DFT results

crystal, system, functional, remark, result
non-crystalline Ga2O3, "Ga atom (with a share of the trapped electrons; neighbours O at 1.88, 1.96, 1.97 and 2.18 Å; nearest metal Ga at 2.41 Å; 3.43 Å from the defect) at interstitial H (charge -1; as a hydroxyl; nearest metals Ga at 2.2 Å, Ga at 2.7 Å, Ga at 3.0 Å, Ga at 3.2 Å and Ga at 3.3 Å)", LAK on r²SCAN geometries, "such values missed their lab check; a learned potential made the glass; metals trap two of the electrons, and in HSE06 such forms are almost never as stable as charge +1; includes a lasting rearrangement of the glass", ⁷¹Ga QCC (C_Q) -28.0 MHz; ηQ 0.38
non-crystalline InGaZnO4, "Ga atom (bonded to 5 O; 3.80 Å from the defect) at interstitial H (charge -1; as H on metal; nearest metals Zn at 1.6 Å, Ga at 1.7 Å, Zn at 3.0 Å, Zn at 3.2 Å and Ga at 3.3 Å)", r²SCAN, such values missed their lab check; a learned potential made the glass; usually not the lowest form at this charge, ⁷¹Ga QCC (C_Q) 8.0 MHz; ηQ 0.22
amorphous In-Ga-Zn-O (In:Ga:Zn = 1:3:2), "Ga atom (bonded to 5 O; 3.84 Å from the defect) at an O vacancy (charge 0; the missing O was bonded to 1 Ga and 3 Zn; nearest metals Zn at 1.4 Å, Ga at 1.6 Å, Zn at 2.0 Å, Zn at 2.0 Å and Ga at 3.1 Å)", LAK on r²SCAN geometries, such values missed their lab check; a learned potential made the glass, ⁷¹Ga QCC (C_Q) 20.4 MHz
amorphous In-Ga-Zn-O (In:Ga:Zn = 1:2:1), "Ga atom (bonded to 5 O; 3.74 Å from the defect) at interstitial H (charge +1; as a hydroxyl; nearest metals Zn at 2.5 Å, Zn at 2.5 Å, Zn at 2.5 Å, Ga at 3.2 Å and Ga at 3.2 Å)", LAK on r²SCAN geometries, such values missed their lab check; a learned potential made the glass, ⁷¹Ga QCC (C_Q) 9.8 MHz
amorphous In-Ga-Zn-O (In:Ga:Zn = 2:2:1), "Ga atom (bonded to 4 O at 1.81 to 1.89 Å), pristine structure from quench run 4", LAK on r²SCAN geometries, such values missed their lab check; a learned potential made the glass, ⁷¹Ga QCC (C_Q) 18.6 MHz